First-principles data

crystal, system, theory, remark, result
"Si(100)-(2×1), with one OH and one H on each dimer, and every OH on the same side of the row", "Si atom (in SiH2; bonded to 2 H, and to O and Si of the surface) of reacted SiH2 (turned into H3OSi (with OH from the slab, on Si)), coverage 0.85 per nm²", PBEsol ΔSCF on r2SCAN+rVV10 geometries, "its lab check passed, but had no case like this; the surface is metastable, as it has a lower form; other products may be lower", "core-level Si 2p3/2 binding energy (from the vacuum level of the adsorbate-free surface, calibrated to one measured line) 104.97 eV; core-level Si 2p3/2 binding-energy shift (relative to the substrate's own line) 1.26 eV"
am-Al2O3 with a surface OH concentration of 7.2 per nm², "Si atom (in Cl5Si2; bonded to 3 Cl and Si) of the adsorbed product of the step O-H* + Si2Cl6 → O-Si(SiCl3)Cl2* + HCl (SiCl3 = trichlorosilyl), coverage 0.90 per nm²", r2SCAN ΔSCF on r2SCAN+rVV10 geometries, "its lab check passed, but had no case like this; one small patch, and a learned potential made the glass; the surface is metastable, as it has a lower form; the product may have lower forms", "core-level Si 2p3/2 binding energy (from the vacuum level of the adsorbate-free surface, calibrated to one measured line) 107.98 eV"
clean C54 TiSi2(001) surface, "surface Si atom (bonded to 2 Si and 4 Ti, and to Ti of the adsorbate; 0.1 Å below the adsorbate-free surface's top heavy atom) beside reacted Ti(NEtMe)4 (split into C9H24N3Ti (on Si and Ti) and C3H8N (on Ti)), coverage 0.64 per nm²", RPBE ΔSCF on r2SCAN+rVV10 geometries, "its lab check passed, but had no case like this; the thin slab distorts; the surface is metastable, as it has a lower form; other products may be lower", "core-level Si 2p3/2 binding energy (from the Fermi level, calibrated to one measured line) 99.04 eV; core-level Si 2p3/2 binding-energy shift (relative to the substrate's own line) -0.03 eV"